| Crystal | Space group | Case | Theory | Remark | Result |
|---|---|---|---|---|---|
| LaPdZnGe2 | I-4m2 | (110) plane strained biaxially by -2% | HSE | without LO-TO splitting | highest phonon wavenumber at q = 0 (without LO–TO splitting) 247 cm⁻¹ |
| Mg3NCl2I | Pm | - | HSE | - | calculated minimum direct band gap 3.267 eV |
| IrPtAl2 | Fm-3m | - | HSE | - | DOS near EF (about ±0.2 eV) 0.501 states/eV per atom; mean magnitude of the group velocity on the Fermi surface 5.956 10⁵ m/s |
| gold(I) cyanide (AuCN) | R3m | - | revM06 | - | calculated minimum direct band gap 6.279 eV |
| InAl5AsSb5 | P3m1 | +3% equibiaxial strain in (11-20), other strain components zero | PET-MAD-S 1.6 (machine-learned potential) | without LO-TO splitting | highest phonon wavenumber at q = 0 (without LO–TO splitting) 332 cm⁻¹ |
| Ag2CdZrS4 | I-42m | - | HSE | without LO-TO splitting | highest phonon wavenumber at q = 0 (without LO–TO splitting) 366 cm⁻¹ |
| Na2ZnSnSe2S2 | C2 | - | r²SCAN | - | volume per atom 26.5 Å³/atom |
| KSnF3 | P21/m | - | EV93 | doubtful | hole eff. mass (directional harmonic avg.) 2.632 mₑ |